Calculated properties

one Ca atom on a free-standing 1H-MoSe2 sheet with an isolated Mo vacancy
functional: rev-vdW-DF2 on r²SCAN+rVV10 geometries
remark: not checked against measurements; a trap on the path costs more to leave; leaving the opening costs more
energy barrier for passing through the monolayer from the landing site: 0.36 eV